DFT results

Formula, Symmetry, Case, Functional, D(E) averaged from about 0.2 eV below to about 0.2 eV above E_F [states/eV per atom]
InB3NP3, Pm, -, LAK, 0.172
La3Cu2Cd4, C2/m, at the lattice parameters of La3Cu2Zn4, r²SCAN+SOC, 0.774
HfWNbC3, P3m1, -, WC, 0.353
Pt4Au3, R3, on the lattice of Pt4Cu3, r2SCAN meta-GGA, 0.730